First-principles data

A sheet of Bi2SSeTe was studied in HSE06@PBE (remark: doubtful), where its E_vac − E_VBM equals 6.63 eV.
An isolated sheet of Ga2SeS was studied in LDA (remark: doubtful), where its E_vac − E_VBM equals 6.34 eV.
Within SCAN, an isolated sheet of SnSSe (+2% equibiaxial in-plane strain) (remark: doubtful) is found to have an E_vac − E_VBM of 6.92 eV.
An isolated sheet of MoSe2 was studied in SCAN, where its E_vac − E_VBM equals 5.55 eV.
Within GGA-PBEsol, an isolated sheet of SbGaSe2Te (remark: doubtful) is found to have an E_vac − E_VBM of 4.41 eV.
Within GGA-PBEsol, a sheet of PtSe2 (+0.5% uniaxial strain in its plane, at right angles to a shortest lattice vector) is found to have an E_vac − E_VBM of 5.71 eV.
An isolated sheet of ZrPtS4 (uniaxially strained by +1.6% along a shortest lattice vector) was studied in SCAN, where its E_vac − E_VBM equals 6.38 eV.
An isolated sheet of CoBr2 was studied in MS2, where its E_vac − E_VBM equals 6.12 eV.